Simulation summary

We ran MACE-MPA-0 (machine-learned potential) on In6PSb5 (C2/m) and found that its softest optical mode frequency at q = 0 (negative if unstable) is 27.78 cm-1.
When Ag2HgSnS3Te (Cm) is calculated with SevenNet-l3i5+D3(BJ) (machine-learned potential), the softest optical mode frequency at q = 0 (negative if unstable) is 14.24 cm-1.
When W3Mo2Ge2Si8 (C2/m) is calculated with DFT (PBEsol), the softest optical mode frequency at q = 0 (negative if unstable) is 96.28 cm-1.
When BaOsFeO6 (P312) is calculated with CHGNet 0.3.0 (machine-learned potential), the softest optical mode frequency at q = 0 (negative if unstable) is 65.02 cm-1.
We ran PET-MAD-S 1.6 (machine-learned potential) on Ti2NbZn (I4/mmm) and found that its softest optical mode frequency at q = 0 (negative if unstable) is 148.7 cm-1.
We ran DFT (PBEsol) on Y6In2C (Fm-3m) and found that its softest optical mode frequency at q = 0 (negative if unstable) is 53.91 cm-1.
We ran EAM (force field) on Ti5AlPb2 (I4/mcm) (remark: doubtful: it relaxed to a cell whose proportions differ from the given one's by over 8%) and found that its softest optical mode frequency at q = 0 (negative if unstable) is -62.01 cm-1.
When CrRu2 (C2/m) is calculated with DFT (PBEsol), the softest optical mode frequency at q = 0 (negative if unstable) is 138.3 cm-1.
We ran MACE-MPA-0 (machine-learned potential) on Pd6SiSb2 (P-62m) and found that its softest optical mode frequency at q = 0 (negative if unstable) is 74.62 cm-1.
When TaMo2N3 (P-31m) is calculated with PET-MAD-S 1.6 (machine-learned potential), the softest optical mode frequency at q = 0 (negative if unstable) is 113.0 cm-1.
We ran DFT (PBEsol) on CoPtPdNi (I-4m2) and found that its softest optical mode frequency at q = 0 (negative if unstable) is 124.6 cm-1.
We ran MACE-MPA-0 (machine-learned potential) on RuIr2Co (I4/mmm) and found that its softest optical mode frequency at q = 0 (negative if unstable) is 114.6 cm-1.
When La3Co2Ge4 (C2/m) is calculated with DFT (PBEsol), the softest optical mode frequency at q = 0 (negative if unstable) is 69.91 cm-1.
When Sb2OS2 (Cmc2_1) is calculated with DFT (PBEsol), the softest optical mode frequency at q = 0 (negative if unstable) is 51.88 cm-1.
We ran DFT (PBEsol) on La2Cu2Ga (P4/mbm) and found that its softest optical mode frequency at q = 0 (negative if unstable) is 52.16 cm-1.
When Co4Pt5Ni (P4/mmm) is calculated with EAM (force field), the softest optical mode frequency at q = 0 (negative if unstable) is 42.43 cm-1.
When Ti2VGe6 (C222) is calculated with DFT (PBEsol), the softest optical mode frequency at q = 0 (negative if unstable) is 98.95 cm-1.
When MoRh2 (Pnma) is calculated with PET-OMat-S (machine-learned potential), the softest optical mode frequency at q = 0 (negative if unstable) is 108.6 cm-1.
When ZrPd2Si2 (Cmc2_1) is calculated with DFT (PBEsol), the softest optical mode frequency at q = 0 (negative if unstable) is 87.11 cm-1.
When Pd4CuSn (C2/m) is calculated with PET-MAD-S 1.6 (machine-learned potential), the softest optical mode frequency at q = 0 (negative if unstable) is 79.13 cm-1.
When Y2Sc2CSn2 (I4/mmm) is calculated with MACE-MPA-0 (machine-learned potential), the softest optical mode frequency at q = 0 (negative if unstable) is 86.07 cm-1.
We ran DFT (PBEsol) on TiBi2 (I4/mcm) and found that its softest optical mode frequency at q = 0 (negative if unstable) is 73.23 cm-1.
We ran MACE-MPA-0 (machine-learned potential) on Rh2CoCu2Al5 (Amm2) and found that its softest optical mode frequency at q = 0 (negative if unstable) is 49.95 cm-1.
We ran MACE-MPA-0 (machine-learned potential) on Ba2Cu3Se2O2 (I4/mmm) and found that its softest optical mode frequency at q = 0 (negative if unstable) is -55.97 cm-1.